Calculated properties

Mo substituting for Cu at the Σ5 (310)[001] symmetric tilt grain boundary in fcc Cu (one Mo atom per 0.20 nm² of boundary, pulled along its normal at 0 K with the lateral lattice held, 40-site bicrystal 3.6 Å across at its narrowest with boundaries 12 Å apart, strain counted from the clean bicrystal's length) was studied in r2SCAN, where its length of the Cu–Cu bond that lengthens most under the load, at 0% strain equals 2.35 Å and its centre-to-nearest-nucleus radius of the biggest void at 0% elongation equals 2.0 Å.